Calculated properties

Crystal & System & Functional & Remark & Result \\
\hline
amorphous In-Ga-Zn oxide (In:Ga:Zn = 1:1:2) & O atom (bonded to 2 Ga and 1 Zn; to 2 Ga without the defect; 2.87 Å from the defect) at an O vacancy with one H 4.8 Å away (charge -1; as H on metal; the missing O was bonded to 1 In and 2 Zn; the metals nearest to the vacant site are In at 1.4 Å, Zn at 2.0 Å, Zn at 2.5 Å, Zn at 3.1 Å and Zn at 3.3 Å) & DFT (r2SCAN) & such values missed their lab check; a learned potential made the glass; metals trap two of the electrons, and in HSE06 such forms are almost never as stable as charge +1 & NQCC C_Q for ¹⁷O 5.05 MHz; asymmetry parameter η of the electric field gradient tensor 0.63 \\
amorphous In-Ga mixed oxide with a molar In-to-Ga ratio of 1:1 & O atom (bonded to 2 In and 1 Ga; 3.70 Å from the defect) at interstitial H (charge -1; as a hydroxyl; nearest metals Ga at 2.6 Å, In at 2.6 Å, In at 2.6 Å, Ga at 3.1 Å and In at 3.2 Å) & DFT (r2SCAN) & such values missed their lab check; a learned potential made the glass; it may ionize in a larger cell; metals trap two of the electrons, and in HSE06 such forms are almost never as stable as charge +1; includes a lasting rearrangement of the glass & NQCC C_Q for ¹⁷O 4.45 MHz; asymmetry parameter η of the electric field gradient tensor 0.38 \\
amorphous Ga-Zn oxide (Ga:Zn = 2:1) & O atom (bonded to 2 Ga and 1 Zn at 1.85 to 1.98 Å) (the higher in coupling of 2 such), defect-free, quenched sample 3 & DFT (r2SCAN) & such values missed their lab check; a learned potential made the glass & NQCC C_Q for ¹⁷O 5.68 MHz; asymmetry parameter η of the electric field gradient tensor 0.60 \\
amorphous In-Zn mixed oxide with a molar In-to-Zn ratio of 1:5 & O atom (bonded to 4 Zn; 2.90 Å from the defect) at an O vacancy holding two H (charge +2; as one H on metal and a hydroxyl; the missing O was bonded to 4 Zn; nearest metals Zn at 1.9 Å, Zn at 2.0 Å, Zn at 2.2 Å, Zn at 2.4 Å and Zn at 2.7 Å) & LAK on r2SCAN geometries & such values missed their lab check; a learned potential made the glass & NQCC C_Q for ¹⁷O 0.71 MHz \\
amorphous In-Zn mixed oxide with a molar In-to-Zn ratio of 5:1 & O atom (bonded to 4 In; 2.83 Å from the defect) at interstitial H (charge -1; as H on metal; nearest metals In at 1.9 Å, In at 2.0 Å, In at 2.9 Å, In at 3.1 Å and In at 3.3 Å) & HSE06 on r2SCAN geometries & such values missed their lab check; a learned potential made the glass; usually not the lowest form at this charge; includes a lasting rearrangement of the glass & NQCC C_Q for ¹⁷O -2.30 MHz \\
amorphous Ga-Zn mixed oxide with a molar Ga-to-Zn ratio of 1:5 & O atom (neighbours Zn at 1.95 Å (which has 3 O), Zn at 1.97 Å (4 O), Zn at 2.02 Å (4 O), Zn at 2.02 Å (4 O); 2.99 Å from the defect) at an O vacancy (charge 0; the missing O was bonded to 2 Ga and 1 Zn; nearest metals Ga at 1.5 Å, Ga at 1.5 Å, Zn at 2.1 Å, Zn at 3.0 Å and Zn at 3.4 Å) & HSE06 on r2SCAN geometries & such values missed their lab check; a learned potential made the glass & NQCC C_Q for ¹⁷O 2.69 MHz; asymmetry parameter η of the electric field gradient tensor 0.54 \\
In-Ga-Zn oxide (amorphous, 2:3:1 metal atomic ratio) & O atom (bonded to 1 In, 1 Ga and 1 Zn; 3.62 Å from the defect) at an O vacancy holding one H (charge -1; as H on metal; the missing O was bonded to 1 In, 2 Ga and 1 Zn; nearest metals Zn at 1.6 Å, Ga at 2.0 Å, Ga at 2.1 Å, In at 2.5 Å and Ga at 2.9 Å) & LAK on r2SCAN geometries & such values missed their lab check; a learned potential made the glass; it may ionize in a larger cell; metals trap two of the electrons, and in HSE06 such forms are almost never as stable as charge +1 & NQCC C_Q for ¹⁷O 3.69 MHz \\
In-Ga-Zn oxide (amorphous, 10:1:1 metal atomic ratio) & O atom (bonded to 2 In and 1 Ga; to 3 In and 1 Ga without the defect; 3.22 Å from the defect) at an O vacancy holding one H (charge +1; as H on metal; the missing O was bonded to 2 Ga and 1 Zn; nearest metals Ga at 1.8 Å, Zn at 1.9 Å, Ga at 2.8 Å, Ga at 3.2 Å and In at 3.5 Å) & LAK on r2SCAN geometries & such values missed their lab check; a learned potential made the glass & NQCC C_Q for ¹⁷O 4.15 MHz \\